Simulation summary

Q: What does r2SCAN ΔSCF give for an In atom (neighbours O at 2.04, 2.12, 2.14 and 2.36 Å; H at 1.81 Å; nearest metal In at 3.09 Å; 1.81 Å from the defect) at an O vacancy holding one H (charge +1; as H on metal; the missing O was bonded to 3 In; nearest metals In at 2.0 Å, In at 2.3 Å, In at 2.4 Å, In at 3.1 Å and In at 3.2 Å) in a-InZnO (In:Zn = 2:1) (remark: not checked against measurements; a learned potential made the glass; the structure isn't a minimum in HSE06; without the cell's charged background, about 0.2 eV higher per unit of positive charge)?
A: The In 3d BE shift vs. mean In BE of the defect-free film is 0.52 eV.

Task: estimate the HSE06 ΔSCF on r2SCAN geometries result for an In atom (neighbours O at 2.07, 2.11, 2.22, 2.22, 2.26 and 2.30 Å; nearest metal Ga at 3.06 Å; 2.69 Å from the defect) at interstitial H (charge +1; as a hydroxyl; nearest metals In at 2.4 Å, In at 2.6 Å, In at 2.7 Å, Ga at 2.8 Å and Ga at 2.8 Å) in amorphous In-Ga-Zn oxide (In:Ga:Zn = 4:1:1) (remark: not checked against measurements; a learned potential made the glass; includes a lasting rearrangement of the glass; without the cell's charged background, about 0.2 eV higher per unit of positive charge).
Answer: In 3d BE shift vs. mean In BE of the defect-free film 0.24 eV

Task: estimate the r2SCAN ΔSCF result for an In atom (neighbours O at 2.07, 2.10, 2.12, 2.14 and 2.19 Å; nearest metal In at 3.14 Å; 2.56 Å from the defect) at interstitial H (charge +1; as a hydroxyl; nearest metals Zn at 2.5 Å, In at 2.6 Å, In at 2.6 Å, In at 3.0 Å and Zn at 3.2 Å) in a-InZnO (In:Zn = 5:1) (remark: not checked against measurements; a learned potential made the glass; without the cell's charged background, about 0.2 eV higher per unit of positive charge).
Answer: In 3d BE shift vs. mean In BE of the defect-free film 0.19 eV

Q: What does HSE06 ΔSCF on r2SCAN geometries give for an In atom (with a share of the trapped electrons; neighbours O at 2.22, 2.31, 2.32 and 2.45 Å; nearest metal In at 2.84 Å; 3.53 Å from the defect) at interstitial H (charge -1; as a hydroxyl; nearest metals Zn at 2.7 Å, In at 2.7 Å, In at 3.1 Å, Zn at 3.2 Å and Ga at 3.3 Å) in amorphous In-Ga-Zn oxide (In:Ga:Zn = 1:4:1) (remark: not checked against measurements; a learned potential made the glass; metals trap two of the electrons, and in HSE06 such forms are almost never as stable as charge +1; without the cell's charged background, about 0.2 eV higher per unit of positive charge)?
A: The In 3d BE shift vs. mean In BE of the defect-free film is -0.15 eV.

Task: estimate the r2SCAN ΔSCF result for an In atom (with a share of the trapped electrons; neighbours O at 2.12, 2.18, 2.21 and 2.23 Å; nearest metal Ga at 2.61 Å; 1.56 Å from the defect) at an O vacancy with one H 4.2 Å away (charge -1; as H on metal; the missing O was bonded to 2 In and 2 Ga; the metals nearest to the vacant site are In at 1.6 Å, Zn at 1.8 Å, Ga at 1.9 Å, Ga at 3.1 Å and Ga at 3.6 Å) in amorphous In-Ga-Zn oxide (In:Ga:Zn = 2:3:1) (remark: not checked against measurements; a learned potential made the glass; it may ionize in a larger cell; metals trap two of the electrons, and in HSE06 such forms are almost never as stable as charge +1; without the cell's charged background, about 0.2 eV higher per unit of positive charge).
Answer: In 3d BE shift vs. mean In BE of the defect-free film -0.59 eV

Q: What does r2SCAN ΔSCF give for the metal atom (of those within 4 Å) whose 1s level changes most at an O vacancy (charge +2) in amorphous In-Ga oxide (In:Ga = 1:1) (remark: not checked against measurements; a learned potential made the glass; without the cell's charged background, about 0.2 eV higher per unit of positive charge; some sites aren't minima in HSE06; some sites include a lasting rearrangement of the glass)?
A: The In 3d XPS binding-energy shift from the element's average in the defect-free film (mean over 27 In-occupied sites) is 0.29 eV, the minimum In 3d core-level shift (CLS) across 27 In sites, referenced to the mean In binding energy in the defect-free film is -0.64 eV, the XPS binding-energy shift of In 3d from the indium average in the defect-free film (highest value among 27 sites where the probed atom is In) is 0.88 eV, the In 3d core-level shift (CLS) averaged over the 4 sites with 4 O as bonded neighbours and referenced to the mean In binding energy in the defect-free film is 0.59 eV, the In 3d core-level shift (CLS) averaged over the 16 sites with 5 O as bonded neighbours and referenced to the mean In binding energy in the defect-free film is 0.37 eV and the In 3d core-level shift (CLS) averaged over the 7 sites with 6 O as bonded neighbours and referenced to the mean In binding energy in the defect-free film is -0.06 eV.

Task: estimate the r2SCAN ΔSCF result for an In atom (with a share of the trapped electrons; neighbours O at 2.01, 2.15, 2.17 and 2.36 Å; nearest metal Ga at 2.63 Å; 1.63 Å from the defect) at an O vacancy with one H 4.0 Å away (charge -1; as H on metal; the missing O was bonded to 2 In and 2 Zn; the metals nearest to the vacant site are Ga at 1.6 Å, In at 1.6 Å, Zn at 2.1 Å, Ga at 3.2 Å and Zn at 3.4 Å) in amorphous In-Ga-Zn-O (In:Ga:Zn = 3:1:1) (remark: not checked against measurements; a learned potential made the glass; it may ionize in a larger cell; metals trap two of the electrons, and in HSE06 such forms are almost never as stable as charge +1; without the cell's charged background, about 0.2 eV higher per unit of positive charge).
Answer: In 3d BE shift vs. mean In BE of the defect-free film -0.78 eV

Task: estimate the HSE06 ΔSCF on r2SCAN geometries result for an In atom (with a share of the trapped electrons; neighbours O at 2.10, 2.21, 2.22 and 2.64 Å; nearest metal Zn at 2.60 Å; 1.75 Å from the defect) at an O vacancy with one H 3.1 Å away (charge -1; as H on metal; the missing O was bonded to 2 Ga and 1 Zn; the metals nearest to the vacant site are In at 1.8 Å, Zn at 2.1 Å, Ga at 2.7 Å, In at 3.0 Å and Ga at 3.1 Å) in amorphous In-Ga-Zn-O (In:Ga:Zn = 1:1:2) (remark: not checked against measurements; a learned potential made the glass; it may ionize in a larger cell; metals trap two of the electrons, and in HSE06 such forms are almost never as stable as charge +1; without the cell's charged background, about 0.2 eV higher per unit of positive charge).
Answer: In 3d BE shift vs. mean In BE of the defect-free film -0.73 eV

Task: estimate the HSE06 ΔSCF on r2SCAN geometries result for an In atom (with a share of the trapped electrons; neighbours O at 2.12, 2.15, 2.17 and 2.33 Å; nearest metal In at 2.86 Å; 2.04 Å from the defect) at an O vacancy (charge 0; the missing O was bonded to 3 In and 1 Zn; nearest metals In at 1.8 Å, In at 2.0 Å, Zn at 2.5 Å, In at 2.7 Å and In at 3.5 Å) in a-InZnO (In:Zn = 1:3) (remark: not checked against measurements; a learned potential made the glass; it may ionize in a larger cell).
Answer: In 3d BE shift vs. mean In BE of the defect-free film -0.29 eV

Q: What does r2SCAN ΔSCF give for an In atom (neighbours O at 2.03, 2.07, 2.14, 2.21 and 2.28 Å; nearest metal In at 3.08 Å; 2.16 Å from the defect) at an O vacancy (charge +2; the missing O was bonded to 4 In; nearest metals In at 2.1 Å, In at 2.2 Å, In at 2.5 Å, In at 2.6 Å and Zn at 3.4 Å) in amorphous In-Ga-Zn-O (In:Ga:Zn = 10:1:1) (remark: not checked against measurements; a learned potential made the glass; without the cell's charged background, about 0.2 eV higher per unit of positive charge)?
A: The In 3d BE shift vs. mean In BE of the defect-free film is 0.37 eV.

Task: estimate the LAK ΔSCF on r2SCAN geometries result for an In atom (neighbours O at 2.08, 2.11, 2.12, 2.13 and 2.17 Å; nearest metal Zn at 2.96 Å; 2.32 Å from the defect) at an O vacancy (charge +2; the missing O was bonded to 2 In and 1 Ga; nearest metals In at 2.0 Å, In at 2.3 Å, Ga at 2.5 Å, In at 3.1 Å and In at 3.4 Å) in amorphous In-Ga-Zn-O (In:Ga:Zn = 2:1:1) (remark: not checked against measurements; a learned potential made the glass; includes a lasting rearrangement of the glass; without the cell's charged background, about 0.2 eV higher per unit of positive charge).
Answer: In 3d BE shift vs. mean In BE of the defect-free film 0.17 eV

Task: estimate the LAK ΔSCF on r2SCAN geometries result for a metal with a share of the trapped electrons at an O vacancy holding one H (charge -1; with two electrons trapped on metals) in amorphous In-Zn oxide (In:Zn = 1:1) (remark: not checked against measurements; a learned potential made the glass; without the cell's charged background, about 0.2 eV higher per unit of positive charge; most sites may ionize in a larger cell; some sites aren't minima in HSE06; most sites are probably less stable than at charge +1).
Answer: In 3d XPS binding-energy shift from the element's average in the defect-free film (mean over 20 In-occupied sites) -0.46 eV, minimum In 3d core-level shift (CLS) across 20 In sites, referenced to the mean In binding energy in the defect-free film -0.90 eV, XPS binding-energy shift of In 3d from the indium average in the defect-free film (highest value among 20 sites where the probed atom is In) -0.01 eV, In 3d core-level shift (CLS) averaged over the 10 sites with 4 O as bonded neighbours and referenced to the mean In binding energy in the defect-free film -0.45 eV and In 3d core-level shift (CLS) averaged over the 4 sites with 5 O as bonded neighbours and referenced to the mean In binding energy in the defect-free film -0.54 eV

Q: What does HSE06 ΔSCF on r2SCAN geometries give for an In atom (neighbours O at 2.06, 2.11, 2.24, 2.26 and 2.44 Å; H at 1.86 Å; nearest metal Zn at 3.13 Å; 1.86 Å from the defect) at an O vacancy holding two H (charge +2; as one H on metal and a hydroxyl; the missing O was bonded to 2 In and 2 Zn; nearest metals In at 1.9 Å, Zn at 2.1 Å, Zn at 2.2 Å, In at 2.6 Å and Zn at 3.7 Å) in amorphous In-Ga-Zn-O (In:Ga:Zn = 5:1:3) (remark: not checked against measurements; a learned potential made the glass; without the cell's charged background, about 0.2 eV higher per unit of positive charge)?
A: The In 3d BE shift vs. mean In BE of the defect-free film is 0.18 eV.

Q: What does PBEsol ΔSCF on HSE06 geometries give for an In atom (bonded to 5 O at 1.96 to 2.47 Å; 5.2 Å from the defect's centre; 0.3 Å into the amorphous SiO2 from the interface) at an O vacancy with added N (charge +5; 0.9 Å into the amorphous InGaZnO4 from the interface) in a stack of amorphous SiO2 on amorphous InGaZnO4 (remark: atoms' shifts narrowly missed their lab check; one small model of the interface; includes a wider rearrangement of the stack; an unsure alignment; atoms move off their sites)?
A: The ΔBE (In 3d, same atom, with defect minus without) is 1.18 eV, the initial-state part of the defect-induced In 3d BE shift (same atom, with vs. without the defect) is 1.26 eV and the contribution of final-state screening to the indium 3d XPS shift compared with the same atom without the defect is -0.08 eV.

Q: What does HSE06 ΔSCF on r2SCAN geometries give for an In atom (with a share of the trapped electrons; neighbours O at 2.17, 2.18, 2.23, 2.25 and 2.27 Å; nearest metal Ga at 2.70 Å; 4.92 Å from the defect) at an O vacancy holding one H (charge -1; as H on metal; the missing O was bonded to 1 In and 2 Ga; nearest metals Ga at 1.8 Å, In at 2.4 Å, Ga at 2.8 Å, In at 3.4 Å and Ga at 3.5 Å) in amorphous In-Ga-Zn-O (In:Ga:Zn = 3:2:1) (remark: not checked against measurements; a learned potential made the glass; it may ionize in a larger cell; metals trap two of the electrons, and in HSE06 such forms are almost never as stable as charge +1; without the cell's charged background, about 0.2 eV higher per unit of positive charge)?
A: The In 3d BE shift vs. mean In BE of the defect-free film is -1.09 eV.

Q: What does r2SCAN ΔSCF give for an In atom (with a share of the trapped electrons; neighbours O at 2.13, 2.16, 2.23, 2.31 and 2.45 Å; nearest metal Ga at 2.72 Å; 1.86 Å from the defect) at an O vacancy (charge 0; the missing O was bonded to 2 In and 1 Ga; nearest metals Ga at 1.7 Å, In at 1.9 Å, In at 2.4 Å, In at 3.0 Å and Ga at 3.1 Å) in a-InGaO (In:Ga = 2:1) (remark: not checked against measurements; a learned potential made the glass)?
A: The In 3d BE shift vs. mean In BE of the defect-free film is -0.29 eV.